Calculated properties

Compound & Symmetry & Case & Functional & Density of states N(E) averaged over approximately E$_{F}$ ± 0.4 eV [states/eV per atom] \\
\hline
CGeSi$_{8}$ & R3m & - & r2SCAN & 0.055 \\
ZnAl & P4/mmm & Cd substituting for Zn, 1 in 16 & r²SCAN+SOC & 0.313 \\